Computed values

self-trapped holes (a peroxide at charge +2) in amorphous Ga-Zn oxide (Ga:Zn = 1:5), Fermi level at the conduction band minimum, against the perfect film
functional: HISS
remark: a learned potential made the glass; not checked against measurements, and a related check on crystals missed
σ of E$_f$ over sites at E$_F$ = VBM, q = +2: 0.48 eV